Compound & System & Theory & Theoretical energy band gap [eV] \\
\hline
MnBiSbSe$_{4}$ & sheet & SCAN & 0.6 \\